Computed values

Crystal, System, Theory, Remark, Initial-state O 1s binding energy relative to the average for oxygen in the defect-free film [eV], "O 1s BE shift (initial state only, same atom, defective minus pristine) [eV]"
amorphous Ga-Zn oxide (Ga:Zn = 2:1), "O atom (bonded to 3 Ga; 3.22 Å from the defect) at interstitial H (charge -1; as a hydroxyl; nearest metals Ga at 2.3 Å, Zn at 2.5 Å, Ga at 2.7 Å, Zn at 2.8 Å and Ga at 2.9 Å)", r2SCAN, "not checked against measurements; a learned potential made the glass; metals trap two of the electrons; without the cell's charged background, about 0.2 eV higher per unit of positive charge; with the core hole its sign may differ", -0.40, -0.47